DFT results

With r2SCAN meta-GGA, we obtain for V8Pt (space group I4/mmm, No. 139) a Vzz at the Pt nucleus of 27.7 ×10²¹ V/m² and an EFG asymmetry (Pt) of 0.00.
Calculations on Sc2Pt2Ga (space group Immm, No. 71) with r2SCAN meta-GGA yield a Vzz at the Pt nucleus of 32.3 ×10²¹ V/m² and an EFG asymmetry (Pt) of 0.27.
With r2SCAN meta-GGA, we obtain for CePtSi2 (space group Cmcm) a Vzz at the Pt nucleus of -2.84 ×10²¹ V/m² and an EFG asymmetry (Pt) of 0.82.
With r2SCAN meta-GGA, we obtain for HfMn3Pt12 (space group P4/mmm, No. 123) a Vzz at the Hf nucleus of -1.98 ×10²¹ V/m², a magnitude of CQ(Hf) of 161 MHz and a highest-frequency Hf NQR line of 34.6 MHz.
Calculations on Y3IrPt2Sn3 (space group P-62m, No. 189) with r2SCAN meta-GGA yield a Vzz at the Pt nucleus of 39.5 ×10²¹ V/m² and an EFG asymmetry (Pt) of 0.00.
With r²SCAN+rVV10, we obtain for Fr4AuI3 (space group Cmmm) a Vzz at the Au nucleus of -0.55 ×10²¹ V/m², an EFG asymmetry (Au) of 0.86, a magnitude of CQ(Au) of 7.23 MHz and a highest-frequency Au NQR line of 4.04 MHz.
With r2SCAN meta-GGA, we obtain for YSc2Au (space group Cmcm, No. 63) a Vzz at the Au nucleus of 37.8 ×10²¹ V/m², an EFG asymmetry (Au) of 0.04, a magnitude of CQ(Au) of 500 MHz and a highest-frequency Au NQR line of 250 MHz.
With r2SCAN meta-GGA, we obtain for Y2IrPt3Si4 (space group P-4m2, No. 115) a Vzz at the Ir nucleus of -17.5 ×10²¹ V/m², an EFG asymmetry (Ir) of 0.00, a magnitude of CQ(Ir) of 346 MHz and a highest-frequency Ir NQR line of 173 MHz.
Calculations on YAuSi (space group P-6m2, No. 187) with r2SCAN meta-GGA yield a Vzz at the Si nucleus of -0.29 ×10²¹ V/m².
Calculations on BaIr2Ge2 (space group Fddd) with r2SCAN meta-GGA yield a Vzz at the Ir nucleus of -9.97 ×10²¹ V/m² and an EFG asymmetry (Ir) of 0.77.
Calculations on Y5AuGa2 (space group I4/mcm) with r2SCAN meta-GGA yield a Vzz at the Au nucleus of -6.35 ×10²¹ V/m², an EFG asymmetry (Au) of 0.00, a magnitude of CQ(Au) of 84.0 MHz and a highest-frequency Au NQR line of 42.0 MHz.
With r2SCAN meta-GGA, we obtain for Y2Pt (space group Cmc21) a Vzz at the Pt nucleus of -15.1 ×10²¹ V/m² and an EFG asymmetry (Pt) of 0.33.